Simulation summary

According to RPBE//rev-vdW-DF2, CH3OH(ad) → CH2OH(ad) + H(ad) on EtCp/Ir(111) (EtCp precoverage 1.9 × 10¹⁴ cm⁻²) (slab cell with a surface area of 1.61 nm²) has a reverse reaction barrier with respect to separately adsorbed products of 1.24 eV.
According to rev-vdW-DF2, bond scission Si3H8* → SiH3SiHSiH3* + H* on Ru/Si-terminated CsCl-structure RuSi(110) bearing 2.1 coadsorbed trimethylenemethane per nm² (0.97 nm² cell, tmm: trimethylenemethane) (remark: this method missed its lab check on clean surfaces' barriers; the surface itself rearranges; a bond is so stretched that an adsorbate may be little more than its pieces; the layer rearranges into a higher form than its reference, and a lower one may exist; the barrier may be far too high, as the path may not begin at the reactant's lowest pose) has a reverse reaction barrier with respect to separately adsorbed products of 0.80 eV.